{"formula": "MnTeSe4", "sg": "#12", "xc": "r2SCAN+rVV10", "Mn 3d partial density of states at the Fermi level per eV per Mn atom": 0.27, "Te 5s partial density of states at the Fermi level per eV per Te atom": 0.059, "Te 5p partial density of states at the Fermi level per eV per Te atom": 0.043, "Se 4p partial density of states at the Fermi level per eV per Se atom": 0.24}
{"formula": "barium nitride (BaN2)", "sg": "#139", "xc": "HSE", "max. abs. magnetic moment per N atom (within atomic spheres) [μB]": 0.26}